Calculations on Mg<sub>3</sub>ZnO<sub>4</sub> (P4/mmm) (pressure: 10 GPa) with GW (G0W0 from PBE) yield a theoretical smallest valence-to-conduction band gap at the same k-point of 6.262 eV. Calculations on Si5Ge4Sn (R3m) (at 2 GPa) with LAK yield an atomic volume of 22.7 Å3/atom. Calculations on a two-dimensional (2D) nanosheet of WMoSe<sub>4</sub> (+1% equibiaxial in-plane strain) with Stillinger-Weber (force field) yield an E<sub>strained</sub> − E<sub>unstrained</sub> of 2.803 meV atom⁻¹ and a mean in-plane stress (σ<sub>xx</sub> + σ<sub>yy</sub>)/2 (negative in compression) of 1.397 N/m. With HSE06@PBE, we obtain for HfZrGeSiO8 (I-4) a theoretical smallest valence-to-conduction band gap at the same k-point of 6.284 eV. Calculations on Heusler FeNi<sub>2</sub>Si (Fm-3m) with DFT-PBEsol yield a magnetization M of 0.77 Bohr magnetons per atom. Calculations on FeNiB<sub>2</sub> (Amm2) with DFT (LDA) yield a density of states N(E) averaged over approximately E<sub>F</sub> ± 0.2 eV of 0.501 states/eV per atom, an average band velocity magnitude at E<sub>F</sub> of 2.300 10⁵ m/s, a degree of spin polarisation around E<sub>F</sub> of -8.13 % and a largest on-site spin moment of 0.458 μB. With rev-vdW-DF2, we obtain for WTaSeTe<sub>3</sub> (P3m1) an atomic volume of 24.9 Å3/atom. Calculations on Ti<sub>3</sub>AlC (Pm-3m) with DFT-PBE yield a formation energy per atom of -0.62 eV atom⁻¹.